Calculated properties

Formula  Space group  Theory  Result
MgAgZn2  I-4m2  r²SCAN  mean Bader charge (Mg) 1.58 e; mean Bader charge (Ag) -0.91 e; mean Bader charge (Zn) -0.34 e
monoclinic Li3ScI6  C2, monoclinic  r2SCAN+rVV10 shifted to the HSE06 gap  refractive index at long wavelengths 2.09; electronic permittivity 4.36; refractive index at 589 nm 2.18; birefringence at long wavelengths 0.019; birefringence at 589 nm 0.025; Abbe number 14
MgFeGe4  I4/mcm  r²SCAN  mean Bader basin volume (Mg) 5.8 Å³; mean Bader basin volume (Fe) 13.1 Å³; mean Bader basin volume (Ge) 19.9 Å³
hexagonal Mg3CoPd2In3  P-62m, hexagonal  r²SCAN  nearest neighbours (Co–In) 2.65 Å; nearest neighbours (Pd–In) 2.79 Å; nearest neighbours (Mg–Pd) 2.86 Å
rhombohedral NaCoSeS  R3m, rhombohedral  r²SCAN  energy above hull 40 meV/atom; cohesive energy 3.56 eV/atom; density 4.54 g/cm³
Np5PS4  I4/m  HSE06  computed band gap 0.00 eV
rhombohedral K3Mn2O8  R-3m, rhombohedral  r2SCAN+U  wavelength (dip in reflectance) 460 nm; reflectance (dip in reflectance) 15 %
triclinic NaTl2CuF8  P-1, triclinic  r2SCAN+U  plasma frequency 1.66 eV; rms Fermi velocity 3.63 ×10⁵ m/s; resistivity times mean free path 69.4 ×10⁻¹⁶ Ω m²; lowest plasma frequency 0.69 eV; highest plasma frequency 2.18 eV; resistivity times mean free path along best axis 40.9 ×10⁻¹⁶ Ω m²
trigonal CaBiInBr6  P-31c, trigonal  r2SCAN+rVV10  mean Bader charge (Ca) 1.56 e; mean Bader charge (Bi) 1.53 e; mean Bader charge (In) 0.79 e; mean Bader charge (Br) -0.65 e
rhombohedral Fe2Co2Al  R-3m, rhombohedral  r²SCAN  interband ε2 (0.5 eV) 38; interband ε2 (0.75 eV) 17; interband ε2 (1 eV) 12; interband ε2 (1.25 eV) 12; interband ε2 (1.5 eV) 16; interband ε2 (2 eV) 19
monoclinic vanadium pentoxide (V2O5)  P21/c, monoclinic  r2SCAN+rVV10  hole mass (at 3° from c) 3.4 m_e; hole mass (at 3° from the normal to the bc plane) 9.6 m_e; hole mass (along b) 16 m_e
orthorhombic VRhPt  Cmcm, orthorhombic  r²SCAN  mean Bader charge (V) 1.25 e; mean Bader charge (Rh) -0.39 e; mean Bader charge (Pt) -0.86 e
trigonal Sc4Ag3Au2  P-3m1, trigonal  r²SCAN  states at the Fermi level per eV per atom of its element (Sc 3d) 1.09; states at the Fermi level per eV per atom of its element (Ag 4d) 0.066; states at the Fermi level per eV per atom of its element (Au 5d) 0.058
Ti2Ni2Ga  P42/mnm  r²SCAN  volume 13.6 Å³/atom
rhombohedral CeOI2  R3m, rhombohedral  r2SCAN+rVV10  electron density of states mass 44 m_e; effective density of conduction states at 300 K 7.4e+21 per cm³; distance to the next conduction band 0.08 eV; hole mass 0.81 m_e; hole density of states mass 1.5 m_e; effective density of valence states at 300 K 4.8e+19 per cm³
orthorhombic Pd6PtZn5  Immm, orthorhombic  r²SCAN  plasma frequency 5.19 eV; rms Fermi velocity 7.14 ×10⁵ m/s; resistivity times mean free path 13.8 ×10⁻¹⁶ Ω m²; lowest plasma frequency 4.52 eV; highest plasma frequency 5.85 eV; resistivity times mean free path along best axis 10.5 ×10⁻¹⁶ Ω m²